Calculated properties

[r²SCAN+rVV10] CuAlSeS in Pmc21: net magnetic moment = 0.00 μB/atom
[VASP (PBE, initial state)] +1%-strained H3C–Si(O)–Si–Cl dimer configuration: Si 2p shift of the right atom = 0.50 eV
[r²SCAN+rVV10] Tl2HfS3 in P21/m, neutral S vacancy: change of the net moment by a vacancy = 0.00 μB
[r²SCAN+rVV10] gold actinium oxide AuAcO2 in R-3m: net magnetic moment = 0.00 μB/atom
[r²SCAN+rVV10] LaLuSe3 in Cmcm: density = 6.94 g/cm³, energy above competing phases = -10 meV/atom, cohesive energy = 5.63 eV/atom
[r²SCAN] CaAlSiH in P3m1, face: (0 0 1): mean surface energy of the equilibrium shape = 0.94 J/m², flatness of the equilibrium shape = 1.19, elongation of the equilibrium shape = 1, formation energy of a 5 nm particle = -0.338 eV per atom, share of the equilibrium shape on {0001} = 20 %
[HSE06] RbBa3(N3)Te3 in P21/c: calculated band gap = 2.48 eV
[HSE06] TaNbV2O10 in P21/c: calculated least direct gap = 3.62 eV
[VASP (HSE06 on PBE+U geometries)] Hg incorporated into GaN: level above the valence edge = 0.9931 eV, log10 of the hole capture coefficient = -11.1 cm³/s, DLTS peak temperature = 569 K, radiative electron capture coefficient = 0.360 10⁻¹³ cm³/s
[our DFT code (PBE-D3)] ZIF(Be) with H at ligand site 2 and Br at sites 4 and 5: stiffness under even strain = 22.1 GPa, largest sphere that fits = 7.39 Å
[r²SCAN] NiAsP in P21/c: volume = 15.0 Å³/atom
[r²SCAN] SrPtAl2 intermetallic in Cmcm: density = 6.26 g/cm³, cohesive energy = 4.55 eV/atom, states at Fermi level = 0.45 per eV per atom